tetragonal CuNaO (P4/mmm, no. 123), temperature: 300 by Boltzmann equation in PET-MAD, on a structure that the potential relaxed and DFT didn't -> κ$_{C}$/(κ$_{P}$ + κ$_{C}$) at 300 K (phonon BTE, ML potential) 2 %, proportion of heat-carrying phonon scattering due to 4-phonon interactions at 300 K (Peierls-Boltzmann equation, machine-learning force field) 14 %, phonon mean-free-path at a normalised accumulated thermal conductivity of 0.5 at 300 K (Peierls–Boltzmann equation, ML interatomic potential) 15.5 nm
CaSi2P2F2 (P3m1), temperature: 300 by Boltzmann equation in PET-MAD, on a structure that the potential relaxed and DFT didn't -> κ$_{C}$/(κ$_{P}$ + κ$_{C}$) at 300 K (phonon BTE, ML potential) 2 %, proportion of heat-carrying phonon scattering due to 4-phonon interactions at 300 K (Peierls-Boltzmann equation, machine-learning force field) 12 %, phonon mean-free-path at a normalised accumulated thermal conductivity of 0.5 at 300 K (Peierls–Boltzmann equation, ML interatomic potential) 30.0 nm
rhombohedral ZrLa$_{2}$CaO$_{6}$ (R3, no. 146), temperature: 300 by Boltzmann equation in PET-MAD, on a structure that the potential relaxed and DFT didn't -> κ$_{C}$/(κ$_{P}$ + κ$_{C}$) at 300 K (phonon BTE, ML potential) 8 %, proportion of heat-carrying phonon scattering due to 4-phonon interactions at 300 K (Peierls-Boltzmann equation, machine-learning force field) 4 %, phonon mean-free-path at a normalised accumulated thermal conductivity of 0.5 at 300 K (Peierls–Boltzmann equation, ML interatomic potential) 65.2 nm